DFT results

La2BaO4 (space group Fd-3m, No. 227) | r²SCAN50 | computed bandgap: 7.76 eV
Mg2ZnIn2Se6 (space group P1) | r2SCAN meta-GGA | computed bandgap: 1.49 eV